r2SCAN+rVV10, with independent particles gives Cu$_3$GeS$_4$ (space group I$\bar{4}$2m) an optical constant k of the film at 193 nm of 1.54 and a 193 nm refractive index (RI) of the film of 2.23. r2SCAN, with independent particles gives Sn$_5$Se$_7$ (space group C2/m) an optical constant k of the film at 193 nm of 1.99, a 193 nm refractive index (RI) of the film of 1.16 and a layer thickness d (OD = 3, λ = 193 nm) of 56 nm. r2SCAN with the gap of HSE06, with independent particles gives GaVO$_4$ (gallium vanadate) (space group Cmcm) an optical constant k of the film at 193 nm of 0.89 and a 193 nm refractive index (RI) of the film of 2.51. r2SCAN+rVV10 with the gap of HSE06, with independent particles gives CdZn$_3$Sb$_8$O$_{16}$ (space group C2) an optical constant k of the film at 193 nm of 1.22 and a 193 nm refractive index (RI) of the film of 2.12. r2SCAN with the gap of HSE06, with independent particles gives cubic double perovskite strontium aluminum niobate an optical constant k of the film at 193 nm of 1.48 and a 193 nm refractive index (RI) of the film of 1.88. r2SCAN with the gap of HSE06, with independent particles gives KTaSb$_2$O$_6$ (space group Pa$\bar{3}$) an optical constant k of the film at 193 nm of 1.19 and a 193 nm refractive index (RI) of the film of 2.09. r2SCAN with the gap of HSE06, with independent particles predicts that Cu$_2$GaAlS$_4$ (space group I$\bar{4}$) has an optical constant k of the film at 193 nm of 1.02 and a 193 nm refractive index (RI) of the film of 2.60. r2SCAN with the gap of HSE06, with independent particles gives Ge$_4$O$_3$S$_5$ (space group P2) an optical constant k of the film at 193 nm of 1.01 and a 193 nm refractive index (RI) of the film of 2.40. r2SCAN with the gap of HSE06, with independent particles gives BiCdO$_2$Cl (space group Pnma) an optical constant k of the film at 193 nm of 0.90 and a 193 nm refractive index (RI) of the film of 2.24. r2SCAN+rVV10, with independent particles gives Hf$_4$GeN$_3$ (space group P6$_3$/mmc) an optical constant k of the film at 193 nm of 1.49 and a 193 nm refractive index (RI) of the film of 2.16. r2SCAN, with independent particles predicts that LaMg$_9$Pd$_2$ (space group I4$_1$/amd) has an optical constant k of the film at 193 nm of 1.45 and a 193 nm refractive index (RI) of the film of 0.56. r2SCAN, with independent particles predicts that FeB-type MnB (space group Pnma) has an optical constant k of the film at 193 nm of 2.00, a 193 nm refractive index (RI) of the film of 1.92 and a layer thickness d (OD = 3, λ = 193 nm) of 53 nm. r2SCAN, with independent particles gives Bi$_2$Nb$_{10}$O$_7$ (space group I4/mmm) an optical constant k of the film at 193 nm of 2.21, a 193 nm refractive index (RI) of the film of 1.69 and a layer thickness d (OD = 3, λ = 193 nm) of 49 nm. r2SCAN, with independent particles gives NiSc$_4$N$_4$ (space group I4/mmm) an optical constant k of the film at 193 nm of 1.48 and a 193 nm refractive index (RI) of the film of 2.21. r2SCAN with the gap of HSE06, with independent particles gives In4GaN5 (space group Pna21) an optical constant k of the film at 193 nm of 1.21 and a 193 nm refractive index (RI) of the film of 2.26. r2SCAN+rVV10 with the gap of HSE06, with independent particles gives LiScSb$_4$O$_8$ (space group P$\bar{4}$b2) an optical constant k of the film at 193 nm of 1.09 and a 193 nm refractive index (RI) of the film of 2.19.